Computed values

| crystal | space group | theory | vt (polycrystal) [km/s] | elastic Debye temperature θD [K] |
|---|---|---|---|---|
| SiSn | F-43m | PET-OMat-S (machine-learned potential) | 2.896 | 314.1 |